Within r2SCAN molecular dynamics, one impact of a neutral 8 eV He atom on pristine W(100) (incident along the normal, on a line that passes 1.87 Å from W at the top and 1.94 Å from W at the top, slab at 0 K) (remark: not checked against measurements; one trajectory, not a mean) is found to have a residual broken-bond count in the slab of 0.00.

Within r2SCAN molecular dynamics, one impact of a neutral 35 eV Ar atom on Si(100)-(2×1):F with one F per dimer Si atom (incident along the normal, aimed at a point 0.1 Å from the highest Si atom, on a line that passes 0.59 Å from F 1.5 Å above the top and 0.10 Å from Si at the top, slab at 0 K) (remark: not checked against measurements; one trajectory, not a mean) is found to have a number of the slab's bonds left broken (between the atoms that remain, after relaxing) of 2 and a number of new bonds in the slab (between the atoms that remain, after relaxing) of 2.